Simulation summary

| crystal | system | method | remark | absolute Seebeck coefficient S(T = 900 K) at doping level N = 1e+18 cm⁻³ [μV K⁻¹] | absolute Seebeck coefficient S(T = 900 K) at doping level N = 1e+19 cm⁻³ [μV K⁻¹] | absolute Seebeck coefficient S(T = 900 K) at doping level N = 1e+20 cm⁻³ [μV K⁻¹] | absolute Seebeck coefficient S(T = 900 K) at doping level N = 1e+21 cm⁻³ [μV K⁻¹] |
|---|---|---|---|---|---|---|---|
| β-TeI | holes | r²SCAN with spin–orbit coupling | The undoped crystal's own electrons and holes change the coefficient by 10 μV/K or more up to 10¹⁸ per cm³ at 600 K and up to 10¹⁹ at 900 K, and the second set's often at heavier doping and lower temperature too. Those values, of which some even have their sign reversed, hang on the gap, and on giving electrons and holes the same relaxation time. r2SCAN usually makes a gap too narrow. HSE06 gives these bands a gap of 1.11 eV | -227 | 343 | 331 | 147 |